DFT results

Within r²SCAN+rVV10, monoclinic C₆H₂₁BN₃P (Cc) is found to have a second-order elastic constant C44 of 6.9 GPa, a second-order elastic constant C55 of 2.8 GPa, a second-order elastic constant C66 of 3.5 GPa, a second-order elastic constant C15 of 0.2 GPa, a second-order elastic constant C25 of -0.4 GPa and a second-order elastic constant C35 of -0.8 GPa.
Within DFT-r2SCAN, monoclinic AuPdSe₄ (C2/m) is found to have an unscreened plasma energy of the conduction electrons of 4.91 eV, a minimum unscreened plasma energy over polarizations of 3.04 eV, an energy of the lowest-lying plasmon of 18.42 eV, a plasmonic figure of merit −ε′/ε″ at 633 nm of 0.70, a solar absorptivity of the opaque material of 28 % and a light transmittance τv of a 10 nm layer of 22 %.